Calculated properties

| Crystal | Case | Theory | H-H bond length within the adsorbate [Å] |
|---|---|---|---|
| adsorbed H$_2$ on Rh(111) with preadsorbed NH at 7.9 per nm² | in-plane cell area 1.01 nm² | rev-vdW-DF2 | 0.76 |